Calculated properties

## step Ru(CH3C(O)CHC(CH2)O)* → Ru* + CH3C(O)CHC(CH2)O* on the Al/Ru-terminated RuAl(110) surface
harmonic transition-state theory on r²SCAN+rVV10//rev-vdW-DF2 results
remark: the same calculation in rev-vdW-DF2 missed its lab check on barriers; the saddle has no imaginary mode on a rigid slab; the slab's lower magnetic state isn't used
log10 of the forward rate constant in s⁻¹ (200 °C): 5.5
log10 of the forward rate constant in s⁻¹ (300 °C): 6.9
log10 of the forward rate constant in s⁻¹ (400 °C): 7.8
log10 of the backward rate constant in s⁻¹ (300 °C, per site at unit coverages): 9.8

## the reaction N2O* → NO* + N* on Ru(0001) precovered with 1.3 dmbd per nm², 1.59 nm² cell, dmbd: 2,3-dimethylbutadiene
harmonic transition-state theory on optB88-vdW//rev-vdW-DF2 results
remark: the same calculation in rev-vdW-DF2 missed its lab check on clean surfaces' barriers
log10 of the forward rate constant in s⁻¹ (200 °C): 13.0
log10 of the forward rate constant in s⁻¹ (300 °C): 13.1
log10 of the forward rate constant in s⁻¹ (400 °C): 13.1
log10 of the backward rate constant in s⁻¹ (300 °C, per site at unit coverages): -7.1
log10 of the reaction probability per collision from the gas (300 °C, if the layer doesn't block it): 0.0

## elementary step SiH2Cl2* → SiH2Cl* + Cl* on Mo3Si(110) (Si termination) with N(CH3)2 pre-adsorbed at 3.7 per nm², lateral cell area: 1.35 nm²
harmonic transition-state theory on RPBE//rev-vdW-DF2 results
remark: the layer rearranges into a higher form than its reference, and a lower one may exist; the search may have missed a lower arrangement of the layer
log10 of the forward rate constant in s⁻¹ (200 °C): 4.6
log10 of the forward rate constant in s⁻¹ (300 °C): 6.0
log10 of the forward rate constant in s⁻¹ (400 °C): 7.0
log10 of the backward rate constant in s⁻¹ (300 °C, per site at unit coverages): 10.1
log10 of the reaction probability per collision from the gas (300 °C, if the layer doesn't block it): -9.6

## elementary step SiHCl3(ads) → SiHCl2(ads) + Cl(ads) on CsCl-structured RuSi(110) terminated by both Ru and Si, at a trimethylenemethane precoverage of 2.1 nm⁻², 0.97 nm² cell, tmm: trimethylenemethane
harmonic transition-state theory on optB88-vdW//rev-vdW-DF2 results
remark: the same calculation in rev-vdW-DF2 missed its lab check on clean surfaces' barriers; it may split as it lands
log10 of the forward rate constant in s⁻¹ (200 °C): 4.4
log10 of the forward rate constant in s⁻¹ (300 °C): 5.7
log10 of the forward rate constant in s⁻¹ (400 °C): 6.6

## reaction Rh(CH2CHCH2)(CO)2* → Rh(CH2CHCH2)(CO)* + CO* on Si-terminated MnP-type RhSi(011) (axes b < a < c) precovered with 12.6 H per nm², lateral cell area: 1.58 nm²
harmonic transition-state theory on optB88-vdW//rev-vdW-DF2 results
remark: the same calculation in rev-vdW-DF2 missed its lab check on clean surfaces' barriers; the layer rearranges into a higher form than its reference, and a lower one may exist; the surface itself rearranges; no saddle was found on the path; may be too fast, as any rise to the separated fragments isn't counted
log10 of the forward rate constant in s⁻¹ (200 °C): 2.7
log10 of the forward rate constant in s⁻¹ (300 °C): 4.7
log10 of the forward rate constant in s⁻¹ (400 °C): 6.0

## reaction Al(Me-amd)* → Al* + Me-amd* on Al/Cu-terminated η2-CuAl(001) (axes b < c < a), Me-amd: N,N'-dimethylacetamidinate
harmonic transition-state theory on optB88-vdW//rev-vdW-DF2 results
remark: the same calculation in rev-vdW-DF2 missed its lab check on barriers; the barrier may be far too high, as the path may not begin at the reactant's lowest pose; DFT didn't follow the whole path
log10 of the forward rate constant in s⁻¹ (200 °C): 8.2
log10 of the forward rate constant in s⁻¹ (300 °C): 9.2
log10 of the forward rate constant in s⁻¹ (400 °C): 9.9
log10 of the backward rate constant in s⁻¹ (300 °C, per site at unit coverages): 4.9

## H transfer to the surface (SiH2I2* → SiHI2* + H*) on the Si-terminated NiSi2(111) slab with a preadsorbed Ni layer of 15.6 atoms nm⁻², lateral cell area: 1.15 nm²
harmonic transition-state theory on r²SCAN+rVV10//rev-vdW-DF2 results
remark: the same calculation in rev-vdW-DF2 missed its lab check on clean surfaces' barriers; an adsorbed state may be short-lived; it may split as it lands
log10 of the forward rate constant in s⁻¹ (200 °C): 12.2
log10 of the forward rate constant in s⁻¹ (300 °C): 12.4
log10 of the forward rate constant in s⁻¹ (400 °C): 12.5

## SiHF* → SiF* + H* step on ZrSi2(021) with Si termination and axes c < a < b
harmonic transition-state theory on r²SCAN+rVV10//rev-vdW-DF2 results
remark: the same calculation in rev-vdW-DF2 missed its lab check on barriers; the barrier may be too low, as DFT didn't follow the whole path
log10 of the forward rate constant in s⁻¹ (200 °C): 11.5
log10 of the forward rate constant in s⁻¹ (300 °C): 11.7
log10 of the forward rate constant in s⁻¹ (400 °C): 11.9
log10 of the backward rate constant in s⁻¹ (300 °C, per site at unit coverages): 6.0

## *PF3 → *PF2 + *F on Mo5Si3(110) (Si-terminated)
harmonic transition-state theory on RPBE//rev-vdW-DF2 results
log10 of the forward rate constant in s⁻¹ (200 °C): 3.5
log10 of the forward rate constant in s⁻¹ (300 °C): 5.0
log10 of the forward rate constant in s⁻¹ (400 °C): 6.2
log10 of the backward rate constant in s⁻¹ (300 °C, per site at unit coverages): -4.3
log10 of the reaction probability per collision from the gas (300 °C): -6.9

## reaction RhCp(CO)2* → Rh(cyclo[CCHCHCHCH])(CO)2* + H* on Rh(211) precovered with 7.9 O per nm², lateral cell area: 1.78 nm²
harmonic transition-state theory on optB88-vdW//rev-vdW-DF2 results
remark: the same calculation in rev-vdW-DF2 missed its lab check on clean surfaces' barriers; the layer rearranges into a higher form than its reference, and a lower one may exist; an adsorbate's ring lies on the surface, and has nearly left its metal; may be too fast, as any rise to the separated fragments isn't counted
log10 of the forward rate constant in s⁻¹ (200 °C): 5.8
log10 of the forward rate constant in s⁻¹ (300 °C): 7.1
log10 of the forward rate constant in s⁻¹ (400 °C): 8.0

## the reaction AlH3(N(CH3)3)* → AlH2(N(CH3)3)* + H* on Al/Ni-terminated NiAl(110) precovered with 3.2 PF3 per nm², 0.94 nm² cell
harmonic transition-state theory on r²SCAN+rVV10//rev-vdW-DF2 results
remark: the same calculation in rev-vdW-DF2 missed its lab check on clean surfaces' barriers; may be too fast, as any rise to the separated fragments isn't counted
log10 of the forward rate constant in s⁻¹ (200 °C): 13.0
log10 of the forward rate constant in s⁻¹ (300 °C): 13.0
log10 of the forward rate constant in s⁻¹ (400 °C): 13.0
log10 of the reaction probability per collision from the gas (300 °C, if the layer doesn't block it): 0.0

## MoCl4(ads) → MoCl3(ads) + Cl(ads) on Mo(321) at a NH precoverage of 12.6 nm⁻², lateral cell area: 1.11 nm²
harmonic transition-state theory on RPBE//rev-vdW-DF2 results
remark: it may split as it lands; may be too fast, as any rise to the separated fragments isn't counted
log10 of the forward rate constant in s⁻¹ (200 °C): 2.2
log10 of the forward rate constant in s⁻¹ (300 °C): 4.0
log10 of the forward rate constant in s⁻¹ (400 °C): 5.3

## dissociation of adsorbed SiF2I into adsorbed SiF2 and I on the Co/Si-terminated CoSi2(110) surface
harmonic transition-state theory on rev-vdW-DF2 results
remark: this method missed its lab check on barriers
log10 of the forward rate constant in s⁻¹ (200 °C): 12.0
log10 of the forward rate constant in s⁻¹ (300 °C): 12.2
log10 of the forward rate constant in s⁻¹ (400 °C): 12.3
log10 of the backward rate constant in s⁻¹ (300 °C, per site at unit coverages): 12.4

## reaction AlH* → Al* + H* on Al/Cu-terminated θ-CuAl2(101)
harmonic transition-state theory on RPBE//rev-vdW-DF2 results
log10 of the forward rate constant in s⁻¹ (200 °C): 8.9
log10 of the forward rate constant in s⁻¹ (300 °C): 9.6
log10 of the forward rate constant in s⁻¹ (400 °C): 10.0
log10 of the backward rate constant in s⁻¹ (300 °C, per site at unit coverages): 8.1

## the reaction Ir(CH2CHCH2)3* + O* → Ir(CH2CHCH2)2(CH2CCH2)* + OH* on Ir(111) precovered with 5.0 O per nm², 1.61 nm² cell
harmonic transition-state theory on r²SCAN+rVV10//rev-vdW-DF2 results
remark: the same calculation in rev-vdW-DF2 missed its lab check on clean surfaces' barriers; may be too fast, as any rise to the separated fragments isn't counted
log10 of the forward rate constant in s⁻¹ (200 °C, per site at unit coverages): 3.6
log10 of the forward rate constant in s⁻¹ (300 °C, per site at unit coverages): 5.3
log10 of the forward rate constant in s⁻¹ (400 °C, per site at unit coverages): 6.4

## dissociation of adsorbed Al(C2H5)3Cl into adsorbed Al(C2H5)2Cl and C2H5 on the Al-terminated Ni2Al3(10-11) surface
harmonic transition-state theory on rev-vdW-DF2 results
remark: this method missed its lab check on barriers
log10 of the forward rate constant in s⁻¹ (200 °C): 9.1
log10 of the forward rate constant in s⁻¹ (300 °C): 9.8
log10 of the forward rate constant in s⁻¹ (400 °C): 10.3
log10 of the backward rate constant in s⁻¹ (300 °C, per site at unit coverages): 2.5

## reaction Ti(CH3)Cl3* → TiCl3* + CH3* on Al-terminated γ-TiAl(110) precovered with 3.7 CH3CH(CH2)CH3 per nm², lateral cell area: 1.37 nm²
harmonic transition-state theory on optB88-vdW//rev-vdW-DF2 results
remark: the same calculation in rev-vdW-DF2 missed its lab check on clean surfaces' barriers; the layer rearranges into a higher form than its reference, and a lower one may exist; the saddle has no imaginary mode on a rigid slab; may include a further rebuilding of the surface; may be too fast, as any rise to the separated fragments isn't counted
log10 of the forward rate constant in s⁻¹ (200 °C): 6.6
log10 of the forward rate constant in s⁻¹ (300 °C): 7.8
log10 of the forward rate constant in s⁻¹ (400 °C): 8.6

## reaction Al(N(CH3)2)3* + ZrBr4* → Al(N(CH3)2)3Br* + ZrBr3* on Al-terminated D023-ZrAl3(110)
harmonic transition-state theory on r²SCAN+rVV10//rev-vdW-DF2 results
remark: the same calculation in rev-vdW-DF2 missed its lab check on barriers
log10 of the forward rate constant in s⁻¹ (200 °C, per site at unit coverages): -2.1
log10 of the forward rate constant in s⁻¹ (300 °C, per site at unit coverages): 0.7
log10 of the forward rate constant in s⁻¹ (400 °C, per site at unit coverages): 2.6
log10 of the backward rate constant in s⁻¹ (300 °C, per site at unit coverages): 9.7

## H transfer to the surface (SiHCl3* → SiCl3* + H*) on the Si-terminated NbSi2(10-12) slab with a preadsorbed Cl layer of 9.1 atoms nm⁻², lateral cell area: 1.53 nm²
harmonic transition-state theory on r²SCAN+rVV10//rev-vdW-DF2 results
remark: the same calculation in rev-vdW-DF2 missed its lab check on clean surfaces' barriers; the surface itself rearranges; the layer rearranges into a lower form than its reference; an adsorbed state may be short-lived; the layer has a lower arrangement that the search missed; counts from the reactant's rearranged layer; the top may be too high, as its layer is in a higher form than the reactant's; the search may have missed a lower arrangement of the layer; may include a further rebuilding of the surface; may be too fast, as any rise to the separated fragments isn't counted
log10 of the forward rate constant in s⁻¹ (200 °C): -7.0
log10 of the forward rate constant in s⁻¹ (300 °C): -3.6
log10 of the forward rate constant in s⁻¹ (400 °C): -1.2

## the reaction SiI3N(CH3)2* → SiI2N(CH3)2* + I* on Mo/Si-terminated tetragonal MoSi2(110)
harmonic transition-state theory on r²SCAN+rVV10//rev-vdW-DF2 results
remark: the same calculation in rev-vdW-DF2 missed its lab check on barriers; only an estimate, as no saddle converged; further bonds break past the saddle
log10 of the forward rate constant in s⁻¹ (200 °C): 11.2
log10 of the forward rate constant in s⁻¹ (300 °C): 11.4
log10 of the forward rate constant in s⁻¹ (400 °C): 11.5
log10 of the reaction probability per collision from the gas (300 °C): 0.0

## Si2H6* → 2 SiH3* over the (111) face of C54-structured TiSi2, Si-terminated and bearing 1.7 C6H6 per nm², lateral cell area: 1.82 nm²
harmonic transition-state theory on RPBE//rev-vdW-DF2 results
remark: an adsorbed state may be short-lived; it may split as it lands; the saddle is mainly another motion than the bond's breaking; further bonds break past the saddle; the reactant is unbound in this method, so this means little
log10 of the forward rate constant in s⁻¹ (200 °C): 8.1
log10 of the forward rate constant in s⁻¹ (300 °C): 8.8
log10 of the forward rate constant in s⁻¹ (400 °C): 9.2

## C–SiI bond scission in cyclo[CH(SiI)CHCHCHCH]* giving (Cp)* + SiI* on Ni/Si-terminated NiSi(010) (lattice axes b < a < c)
harmonic transition-state theory on RPBE//rev-vdW-DF2 results
log10 of the forward rate constant in s⁻¹ (200 °C): 8.0
log10 of the forward rate constant in s⁻¹ (300 °C): 9.0
log10 of the forward rate constant in s⁻¹ (400 °C): 9.7
log10 of the backward rate constant in s⁻¹ (300 °C, per site at unit coverages): 4.9

## formation of cyclo[CCHCHCHCH]* and O* from cyclo[CCH(O)CHCHCH]* on the Cu(111) facet
harmonic transition-state theory on RPBE//rev-vdW-DF2 results
log10 of the forward rate constant in s⁻¹ (200 °C): 4.9
log10 of the forward rate constant in s⁻¹ (300 °C): 6.3
log10 of the forward rate constant in s⁻¹ (400 °C): 7.3
log10 of the backward rate constant in s⁻¹ (300 °C, per site at unit coverages): 6.6

## the reaction Si3H8* → SiH3SiH2* + SiH3* on Si-terminated tetragonal WSi2(112) precovered with 8.0 Cl per nm², 1.24 nm² cell
harmonic transition-state theory on rev-vdW-DF2 results
remark: this method missed its lab check on clean surfaces' barriers; the surface itself rearranges; the layer rearranges into a lower form than its reference; the layer has a lower arrangement that the search missed; counts from the reactant's rearranged layer; the top may be too high, as its layer is in a higher form than the reactant's; may include a further rebuilding of the surface
log10 of the forward rate constant in s⁻¹ (200 °C): -11.9
log10 of the forward rate constant in s⁻¹ (300 °C): -8.0
log10 of the forward rate constant in s⁻¹ (400 °C): -5.3

## Hf(HCl)(NH)Cl3* fragmentation step giving Hf(NH)Cl3* + HCl* on a HfN(100) slab with an Hf/N mixed termination
harmonic transition-state theory on RPBE//rev-vdW-DF2 results
remark: freeing the products takes more than this barrier; only an estimate, as no saddle converged; a reactant or product has no intact minimum
log10 of the forward rate constant in s⁻¹ (200 °C): 11.8
log10 of the forward rate constant in s⁻¹ (300 °C): 11.9
log10 of the forward rate constant in s⁻¹ (400 °C): 11.9

## the reaction Ta(NH)I3* → Ta(HI)NI2* on N-terminated ε-TaN(10-11)
harmonic transition-state theory on r²SCAN+rVV10//rev-vdW-DF2 results
remark: the same calculation in rev-vdW-DF2 missed its lab check on barriers; a pose with a barely broken bond is lower; the path's real top is probably higher; only an estimate, as no saddle converged
log10 of the forward rate constant in s⁻¹ (200 °C): 6.5
log10 of the forward rate constant in s⁻¹ (300 °C): 7.8
log10 of the forward rate constant in s⁻¹ (400 °C): 8.6

## reaction Al(EtCp)I* → AlI* + (EtCp)* on Al/Co-terminated CoAl(110)
harmonic transition-state theory on r²SCAN+rVV10//rev-vdW-DF2 results
remark: the same calculation in rev-vdW-DF2 missed its lab check on barriers; an adsorbate's ring lies on the surface, and has nearly left its metal; the energy of spin polarization is rev-vdW-DF2's; the slab's lower magnetic state isn't used
log10 of the forward rate constant in s⁻¹ (200 °C): 6.7
log10 of the forward rate constant in s⁻¹ (300 °C): 7.8
log10 of the forward rate constant in s⁻¹ (400 °C): 8.6

## elementary step CH3N(C)CH2CHCH2* + * → CH3N(C)CH2CCH2* + H* on Ni(111)
harmonic transition-state theory on r²SCAN+rVV10//rev-vdW-DF2 results
remark: the same calculation in rev-vdW-DF2 missed its lab check on barriers
log10 of the forward rate constant in s⁻¹ (200 °C): 7.7
log10 of the forward rate constant in s⁻¹ (300 °C): 8.7
log10 of the forward rate constant in s⁻¹ (400 °C): 9.4
log10 of the backward rate constant in s⁻¹ (300 °C, per site at unit coverages): 8.3

## Mo(NH3)P(PF3)3(ad) → Mo(NH3)(PF3)3(ad) + P(ad) on β-Mo2N(001) (Mo/N-terminated)
harmonic transition-state theory on rev-vdW-DF2 results
remark: this method missed its lab check on barriers; the barrier may be too low, as DFT didn't follow the whole path
log10 of the forward rate constant in s⁻¹ (200 °C): 9.4
log10 of the forward rate constant in s⁻¹ (300 °C): 9.8
log10 of the forward rate constant in s⁻¹ (400 °C): 10.1
log10 of the backward rate constant in s⁻¹ (300 °C, per site at unit coverages): 4.7

## the reaction AlH(acac)* → AlH* + acac* on Pt(111), acac: acetylacetonate
harmonic transition-state theory on optB88-vdW//rev-vdW-DF2 results
remark: the same calculation in rev-vdW-DF2 missed its lab check on barriers; a pose with a barely broken bond is lower; DFT didn't follow the whole path
log10 of the forward rate constant in s⁻¹ (200 °C): -0.8
log10 of the forward rate constant in s⁻¹ (300 °C): 1.9
log10 of the forward rate constant in s⁻¹ (400 °C): 3.7

## elementary step CH2CCH2O* + * → CH2CCH2* + O* on Co(0001)
harmonic transition-state theory on optB88-vdW//rev-vdW-DF2 results
remark: the same calculation in rev-vdW-DF2 missed its lab check on barriers
log10 of the forward rate constant in s⁻¹ (200 °C): 8.8
log10 of the forward rate constant in s⁻¹ (300 °C): 9.5
log10 of the forward rate constant in s⁻¹ (400 °C): 10.0

## reaction NH3* + Br* → NH2* + HBr* on the W(110) surface
harmonic transition-state theory on RPBE//rev-vdW-DF2 results
remark: a lower path, on which other bonds change too, may exist
log10 of the forward rate constant in s⁻¹ (200 °C, per site at unit coverages): -7.0
log10 of the forward rate constant in s⁻¹ (300 °C, per site at unit coverages): -3.7
log10 of the forward rate constant in s⁻¹ (400 °C, per site at unit coverages): -1.3
log10 of the backward rate constant in s⁻¹ (300 °C, per site at unit coverages): 9.3